Q: What does RPBE//r²SCAN+rVV10 give for a neutral P atom on N's site in clean (0001) surface of AlN with aluminum adatoms in a 2×2 pattern (1.00 nm² surface cell) (remark: r2SCAN+rVV10 missed its lab check)?
A: The segregation energy from the sixth atomic layer to the second atomic layer (negative if favourable) is -2.07 eV.

Q: What does harmonic transition-state theory on optB88-vdW//rev-vdW-DF2 give for the transfer of one hydrogen atom from Co(CH2CHCH2)(CO)3* to the surface, leaving Co(CH2CHCH)(CO)3*, on Co/Si-terminated CoSi(100) with Si preadsorbed at an areal density of 14.1 nm⁻² (1.56 nm² surface supercell) (remark: the same calculation in rev-vdW-DF2 missed its lab check on clean surfaces' barriers; the surface itself rearranges)?
A: The decadic logarithm of the forward rate coefficient in s⁻¹ at 200 °C is 4.3, the decadic logarithm of the forward rate coefficient in s⁻¹ at 300 °C is 6.0, the decadic logarithm of the forward rate coefficient in s⁻¹ at 400 °C is 7.1 and the log10 of the reactive sticking probability at 300 °C is -4.2.

Q: What does TASK on r²SCAN geometries give for ZnO (P63mc) with As on 2.78% of the Zn sites (1.2×10²¹ cm⁻³) (periodic array of neutral dopants, at the undoped r2SCAN lattice, site symmetry m, no spin-orbit coupling) (remark: not checked against measurements; another form is close in energy, and other methods may prefer it)?
A: The relative band velocity at EF (doped/undoped, with the dopant-array band-folding correction) is 0.92, the spectral weight retained by the unfolded band at EF is 90 %, the As character of the band at the Fermi surface is 2.2 % and the pre-doping band weight on the replaced atom at EF is 1.2 %.

Task: estimate the PBEsol on HSE06 geometries result for gold at the titanium position in tetragonal STO (charge -2, spin 1/2, about C1 symmetry, nucleus: Au with 6 O at 2.09 to 2.33 Å, part of the defect and with the most spin) (remark: this charge is never the stable one; some of the distortion may be the host's own).
Answer: N↑ − N↓ in the atom's Voronoi cell 0.471 electrons

Task: estimate the r²SCAN with HSE06 band edges result for interstitial Au in cubic Sc2O3 (Ia-3) (remark: a lower state may be missing; spin-orbit coupling matters here, and is left out; less sure for a partly filled d or f shell; a charge may not be stable; an unsure finite-size correction; the carriers may be the host's own; the host's gap may be too narrow).
Answer: (+5/+4) transition level above the valence band 0.20 eV and (+5/+4) transition level below the conduction band 5.49 eV

Q: What does r2SCAN give for an O atom (bonded to 4 Ga; 3.22 Å from the defect) at interstitial H (charge -1; as a hydroxyl; nearest metals Ga at 2.6 Å, In at 2.7 Å, Ga at 2.8 Å, Ga at 3.1 Å and Ga at 3.2 Å) in indium gallium oxide (amorphous, 1 In per 5 Ga) (remark: such values missed their lab check; a learned potential made the glass; metals trap two of the electrons, and in HSE06 such forms are almost never as stable as charge +1; includes a lasting rearrangement of the glass)?
A: The oxygen-17 quadrupolar coupling C_Q is 3.31 MHz and the asymmetry parameter of the nuclear quadrupole interaction is 0.84.

Q: What does r2SCAN give for a pair made of boron at the carbon position and magnesium at the silicon position in 4H-silicon carbide (C k site and Si k site, total magnetization 2 μB at defect charge +1 and 1 μB at 0, relaxed to a metastable local minimum at charge 0) (remark: one charge is never the lowest (negative U))?
A: The total mass-weighted distortion ΔQ (+1/0) is 0.98 amu^½ Å and the ΔR_max between charge states +1 and 0 is 0.09 angstrom.

Q: What does ωB97X-D3(BJ) give for gaseous NbCl4(OtBu)⁻ (doublet, anion of: (tert-butoxo)tetrachloroniobium)?
A: The zero-point vibrational energy (ZPVE) is 3.571 eV.

Task: estimate the LAK on r²SCAN geometries result for a Ga atom (bonded to 4 O; 3.80 Å from the defect) at an O vacancy holding one H (charge +1; as H on metal; the missing O was bonded to 1 In, 1 Ga and 1 Zn; nearest metals Ga at 1.9 Å, In at 2.1 Å, Zn at 2.2 Å, Ga at 3.5 Å and Zn at 3.6 Å) in amorphous multicomponent oxide with In, Ga and Zn cations in a mole ratio of 1:4:1 (remark: such values missed their lab check; a learned potential made the glass).
Answer: gallium-71 quadrupolar coupling C_Q 20.3 MHz

Q: What does ωB97M-V//ωB97X-D3(BJ) give for the gas-phase dissociative electron attachment e⁻ + B(iPr)3 → B(iPr)2 + iPr⁻ (remark: not checked against measurements)?
A: The thermochemical threshold Eth(0 K) is 4.45 eV.

Q: What does harmonic transition-state theory on rev-vdW-DF2 give for *Hf(NH)I3 → *HfNI3 + *H on the Hf/N-terminated HfN(100) facet (remark: this method missed its lab check on barriers)?
A: The decadic logarithm of the forward rate coefficient in s⁻¹ at 200 °C is -4.8, the decadic logarithm of the forward rate coefficient in s⁻¹ at 300 °C is -1.7, the decadic logarithm of the forward rate coefficient in s⁻¹ at 400 °C is 0.5 and the log₁₀(k_−1/s⁻¹), reverse step, per site with θ = 1 for each reacting adsorbate, T = 300 °C is 0.7.

Task: estimate the r²SCAN+rVV10 result for antipolar orthorhombic (Pbca) Hf0.5Zr0.5O2 with Ba on 6.25% of the cation sites and compensating vacancies on 3.12% of the O sites (clamped to the polar phase's (001) plane at 0% biaxial strain, in its own lowest orientation, one quasi-random Hf15Zr15Ba2O62 cell).
Answer: ECN(Ba) 7.2, average bond distance of Ba to its bonded neighbors 2.637 angstrom, ECN(Hf) 6.6, average bond distance of Hf to its bonded neighbors 2.128 angstrom, ECN(Zr) 6.5 and average bond distance of Zr to its bonded neighbors 2.144 angstrom

Task: estimate the LAK on r²SCAN geometries result for a Ga atom (bonded to 4 O; 2.82 Å from the defect) at interstitial H (charge +1; as a hydroxyl; nearest metals Zn at 2.5 Å, Ga at 2.5 Å, Zn at 2.5 Å, Zn at 2.6 Å and Ga at 2.8 Å) in gallium zinc oxide (amorphous, 1 Ga per 1 Zn) (remark: such values missed their lab check; a learned potential made the glass; includes a lasting rearrangement of the glass).
Answer: gallium-71 quadrupolar coupling C_Q 18.2 MHz

Task: estimate the G0W0@ωB97X-D3(BJ)//ωB97X-D3(BJ) result for gaseous PCl2(OEt) (name: dichloro(ethoxy)phosphine).
Answer: BE of occupied level 7 (levels counted from the highest, degeneracies grouped) 13.9 eV, BE of occupied level 8 (levels counted from the highest, degeneracies grouped) 14.5 eV, BE of occupied level 9 (levels counted from the highest, degeneracies grouped) 15.0 eV, BE of occupied level 10 (levels counted from the highest, degeneracies grouped) 15.6 eV, BE of occupied level 11 (levels counted from the highest, degeneracies grouped) 16.9 eV and BE of occupied level 12 (levels counted from the highest, degeneracies grouped) 17.1 eV

Task: estimate the rev-vdW-DF2 result for the splitting of surface-bound CH3CH2OH into surface-bound CH2CH2OH and one hydrogen adatom on rhodium (111) precovered with methylcyclopentadienyl at an areal density of 1.9 nm⁻² (1.57 nm² surface supercell) (remark: not checked against measurements).
Answer: reaction energy for separately adsorbed reactants and products 0.01 eV

Task: estimate the PBEsol ΔSCF on HSE06 geometries result for an N atom (bonded to 3 Si at 1.74 to 1.79 Å; 2.7 Å from the defect's centre; 0.4 Å into the Si from the interface) at an N vacancy with added 2 F (charge 0; spin moment 1 μB; at the interface) in a stack of Si3N4 on Si(001) (remark: atoms' shifts narrowly missed their lab check; one small model of the interface; the mean of any spin-split line).
Answer: EB(N 1s, with defect) − EB(N 1s, same atom without defect) 0.00 eV

Q: What does DD-PBE0 on HSE06 geometries give for cobalt at the zirconium position in monoclinic zirconium dioxide (P2_1/c) (charge -1, spin 2, about C1 symmetry, nucleus: O with 1 Co at 2.01 Å and 2 Zr at 2.03 to 2.04 Å, 2.01 Å from the atom with the most spin)?
A: The ¹⁷O hyperfine coupling (Axx + Ayy + Azz)/3 is -14.3 MHz, the uniaxial hyperfine constant b of the oxygen-17 nucleus (A∥ = a + 2b) is -5.92 MHz, the ¹⁷O quadrupole coupling constant is -1.98 MHz and the N↑ − N↓ in the atom's Voronoi cell is 0.145 electrons.

Q: What does RPBE//r²SCAN+rVV10 give for the reaction Hf(CF3COO)2* + Cl* + CF3COOH(g) → Hf(CF3COO)3* + HCl(g) at a top Hf atom (originally bonded to 4 O and 3 Cl) on surface-chlorinated monoclinic HfO2(-111) (Cl coverage: 9.2 atoms/nm²) (surface unit cell of 1.31 nm²) (remark: not checked against measurements; includes the strain of a crowded layer; may include a rearrangement of the surface)?
A: The reaction energy for uptake of the ligand is 1.48 eV.

Q: What does r²SCAN+rVV10//rev-vdW-DF2 give for the reaction Ir(hfac)(CO)2* → Ir(CO)2* + hfac* on Ir(100) (hfac: hexafluoroacetylacetonate) (remark: this method puts whole depositions too far uphill)?
A: The reaction energy for separately adsorbed reactants and products is -0.79 eV.

Task: estimate the HISS result for indium on the hafnium site near the interface of a-HfO2 on a-In3GaZn2O8 (5.6 Å from interface 2 in a-HfO2, coordinated by 6 O) (remark: one site in one model; shallow levels aren't counted).
Answer: q(EF = E_VBM), a-In3GaZn2O8 1 e and q(EF = E_CBM), a-In3GaZn2O8 -1 e

Task: estimate the optB86b-vdW result for monolayer ZrSSe on monolayer SnSe2, S-Zr-Se from the bottom, in AbC AbC stacking (stacking notation starts at the bottom, capitals mark anions, common in-plane lattice imposed on the layers) (remark: not checked against measurements).
Answer: valence-band maximum (VBM) vs. vacuum above the slab -5.980 eV and vacuum-aligned CBM (top-side vacuum reference) -5.451 eV

Task: estimate the r2SCAN result for Zn-doped Σ13 (431)[-111] symmetric tilt grain boundary in fcc Cu (1 solute atom per 0.98 nm²) (remark: only its sign was checked against measurements).
Answer: ΔW_sep per solute atom (Rice-Wang), solute at the most stable site of either fracture surface, negative for embrittlement -0.18 eV and segregation-induced change in ideal work of fracture per unit area, solute at its most stable site on either fracture surface -0.03 J m-2

Task: estimate the ωB97X-D3(BJ) result for the gas-phase protolysis AlCl2F + HF → AlClF2 + HCl.
Answer: activation entropy ΔS‡ at 298 K and 1 bar for the singlet pathway from isolated reactants -137.2 J/(mol K) and change in zero-point energy on going from the free reactants to the singlet transition state -2.8 kJ mol⁻¹

Task: estimate the PBEsol on HSE06+D3(BJ) geometries result for an O dangling bond (backed by two Al) (charge -1; 1.6 Å into the amorphous Al2O3 from the interface; nearest its centre are O at 0.0 Å, Al at 1.7 Å and Al at 1.7 Å) in a stack of monolayer MoS2 capped with amorphous Al2O3 (remark: atoms' shifts narrowly missed their lab check; one small model of the interface).
Answer: initial-state S 2p binding energy shift due to the defect, for a single atom 3.9 Å from the defect centre -0.26 eV, initial-state O 1s binding energy shift due to the defect, for a single atom 4.1 Å from the defect centre -0.35 eV, initial-state S 2p binding energy shift due to the defect, for a single atom 4.1 Å from the defect centre -0.22 eV and initial-state Al 2p binding energy shift due to the defect, for a single atom 4.1 Å from the defect centre -0.52 eV